Within r2SCAN meta-GGA, SrPdAu in Imma, no. 74 (remark: metallic, and in good metals electrons carry most of the heat) is found to have a ratio of bulk modulus to shear modulus of 2.63, a longitudinal sound velocity vL of 3.59 km/s, a transverse acoustic velocity of 1.81 km/s, a mean sound velocity vm of 2.02 km/s, a characteristic Debye temperature Θ of 217 K and a lower limit of lattice thermal conductivity of 0.52 W m-1 K-1.